Q: What does rev-vdW-DF2 give for cyclic CH(O)CHCHCHCHCH adsorbed on the Rh(100) surface?
A: The shortest bond from adsorbate O to surface Rh is 2.13 Å, the shortest bond from adsorbate C to surface Rh is 2.06 Å, the O-C bond length within the adsorbate is 1.47 Å and the longest C-C bond length within the adsorbate is 1.52 Å.